BaSr3Co2Pd2N2 (Fmmm) / DFT (r2SCAN) (remark: doubtful: the cell and its end members may not have kept one structure) / Sr2CoPdN–Ba2CoPdN mixing energy (P4/mmm endmembers as reference): 11.11 meV per atom
orthorhombic Ba3SrCo2Pd2N2 (No. 69) / DFT (PBEsol) (remark: doubtful: the cell and its end members may not have kept one structure) / Sr2CoPdN–Ba2CoPdN mixing energy (P4/mmm endmembers as reference): 8.570 meV per atom